First-principles data

When an O atom (bonded to H and C; donating an H bond to F) of intact adsorbed EtCOOH on fluorinated monoclinic HfO2(-111), with 18.3 F per nm² (coverage 0.76 per nm²) is calculated with r2SCAN+rVV10 (remark: the surface is metastable, as it has a lower form; a bond of the surface opens), the bond distance R(O–H) is 0.99 Å, the bond distance R(O–C) is 1.30 Å, the H···F hydrogen-bond length (as donor) is 1.57 Å and the z − z(top heavy atom of the adsorbate-free surface) is 1.5 Å. When a Zn atom (bonded to 4 O; 2.51 Å from the defect) at interstitial H (charge +1; as a hydroxyl; nearest metals Zn at 2.5 Å, In at 2.5 Å, In at 2.8 Å, In at 2.9 Å and Ga at 2.9 Å) in amorphous In-Ga-Zn oxide (In:Ga:Zn = 3:1:2) is calculated with r2SCAN (remark: such values missed their lab check; a learned potential made the glass), the nuclear quadrupole coupling constant C_Q of ⁶⁷Zn is 31.3 MHz and the quadrupolar asymmetry parameter η<sub>Q</sub> is 0.38.